hexagonal LiTa2N3 (space group P63/mcm, hexagonal) was studied in r2SCAN, where its volume equals 10.1 Å^3/atom.
Within r2SCAN+rVV10, monoclinic Ac2GaN3 (space group C2/c, monoclinic) is found to have an enthalpy of formation of -1.22 eV/atom.
Within r2SCAN, tetragonal YPaAs2 (space group P4/nmm, tetragonal) is found to have an enthalpy of formation of -1.50 eV/atom.
tetragonal In2MoO6 (space group P42/mnm, tetragonal) was studied in r2SCANh, where its calculated energy gap equals 2.18 eV.